compound, system, theory, "qB(reacting W, TS) from Bader charge analysis [e]", "qB(reacting Mo, TS) from Bader charge analysis [e]", "qB(reacting F, TS) from Bader charge analysis [e]"
bare W(110), "reaction MoOF4 → MoOF3* + F* at a full inhibitor layer of butanethiol (bound by BuSH → C4H9S* + ½ H2; 6.1 per nm²), 1.48 nm² cell", r2SCAN+rVV10, 0.63, 1.75, -0.73